Calculated properties

We ran r2SCAN+rVV10 on LaPd4S8Th [I-4] and found that its density is 6.19 g/cm³, its energy above competing phases is 84 meV/atom, its cohesive energy is 4.94 eV/atom and its states at Fermi level is 0.84 per eV per atom.

We ran DFT-r2SCAN on CaRu4Ta3 [Im-3m] and found that its density is 12.73 g/cm³, its energy above competing phases is 135 meV/atom, its cohesive energy is 6.62 eV/atom and its states at Fermi level is 0.48 per eV per atom.

We ran DFT-r2SCAN on Fe6GaNNi [F-43m] and found that its density is 7.78 g/cm³, its cohesive energy is 4.49 eV/atom and its states at Fermi level is 0.553 per eV per atom.

In the lab, FeB (Pnma) shows a density of 6.706 g/cm³ (X-ray). We ran DFT-r2SCAN on FeB [R-3m] and found that its density is 6.22 g/cm³, its energy above competing phases is 205 meV/atom, its cohesive energy is 5.49 eV/atom and its states at Fermi level is 0.38 per eV per atom.